Simulation summary

Task: estimate the GGA-PBEsol result for CaIn₂Bi₂ (P6₃/mmc).
Answer: elastic modulus C44 16.69 GPa, νH 0.292, longitudinal sound velocity vl (polycrystalline) 2.943 km s⁻¹, isotropic aggregate VS 1.595 km s⁻¹ and Debye temperature from elastic constants 164.2 K

Task: estimate the rVV10 result for 1T-PtS2 (P-3m1).
Answer: elastic modulus C44 27.57 GPa and νH 0.225

Q: What does PET-OMat-S (machine-learned potential) give for Mg3RuPd2Ge3 (P-62m)?
A: The elastic modulus C44 is 41.83 GPa, the νH is 0.326, the longitudinal sound velocity vl (polycrystalline) is 4.733 km s⁻¹, the isotropic aggregate VS is 2.405 km s⁻¹ and the Debye temperature from elastic constants is 315.8 K.

Task: estimate the GGA-PBEsol result for FrRb₂TaTe₄ (I4̄2m).
Answer: elastic modulus C44 -2.33 GPa

Q: What does PET-OMat-S (machine-learned potential) give for Ta₄WMn₅ (P4/mmm)?
A: The elastic modulus C44 is 89.61 GPa, the νH is 0.302, the longitudinal sound velocity vl (polycrystalline) is 5.196 km s⁻¹, the isotropic aggregate VS is 2.765 km s⁻¹ and the Debye temperature from elastic constants is 380.2 K.

Task: estimate the MACE-MPA-0 (machine-learned potential) result for Ca₃Ag₂Zn (P4/mmm).
Answer: elastic modulus C44 21.53 GPa, νH 0.248, longitudinal sound velocity vl (polycrystalline) 3.612 km s⁻¹, isotropic aggregate VS 2.090 km s⁻¹ and Debye temperature from elastic constants 234.4 K

Task: estimate the MACE-MPA-0 (machine-learned potential) result for TiSi₃C₄ (P3m1).
Answer: elastic modulus C44 57.58 GPa and νH 0.295

Task: estimate the MACE-MPA-0 (machine-learned potential) result for Ti₄MnIr (P4/mmm).
Answer: elastic modulus C44 52.27 GPa, νH 0.352, longitudinal sound velocity vl (polycrystalline) 5.452 km s⁻¹, isotropic aggregate VS 2.604 km s⁻¹ and Debye temperature from elastic constants 354.3 K

Q: What does SevenNet-l3i5 (machine-learned potential) give for Mg₂MnPd₃ (P3̄m1) (remark: not the ground state)?
A: The elastic modulus C44 is 15.60 GPa, the νH is 0.433, the longitudinal sound velocity vl (polycrystalline) is 4.122 km s⁻¹, the isotropic aggregate VS is 1.414 km s⁻¹ and the Debye temperature from elastic constants is 190.7 K.

Task: estimate the PET-OMat-S (machine-learned potential) result for IrCo₂Pt (R3̄m).
Answer: elastic modulus C44 92.94 GPa, νH 0.240, longitudinal sound velocity vl (polycrystalline) 4.634 km s⁻¹, isotropic aggregate VS 2.709 km s⁻¹ and Debye temperature from elastic constants 377.8 K

Q: What does PET-OMat-S+D3(BJ) (machine-learned potential) give for YZn3N3 (P63/mmc)?
A: The elastic modulus C44 is 69.82 GPa and the νH is 0.267.

Q: What does PET-OMat-S (machine-learned potential) give for SrPtZn (P6₃/mmc)?
A: The elastic modulus C44 is 23.78 GPa, the νH is 0.344, the longitudinal sound velocity vl (polycrystalline) is 3.287 km s⁻¹, the isotropic aggregate VS is 1.602 km s⁻¹ and the Debye temperature from elastic constants is 185.1 K.